Calculated properties

Si diffusion along the coincidence-site-lattice interface between Mo(110) and Ti-terminated TiN(111), commensurate 14:13 interface supercell, rotated 0.8°, TiN strained 0.2%/-2.7% by PBEsol (remark: the same calculation in r2SCAN missed its lab check; an idealized interface) → segregation energy relative to the most stable site in bulk Mo (negative = favourable) -0.40 eV
Re diffusion along the Σ9 (114)[11̄0] STGB in bcc Mo by RPBE (remark: the same calculation in r2SCAN missed its lab check) → segregation energy relative to the most stable site in bulk Mo (negative = favourable) -0.53 eV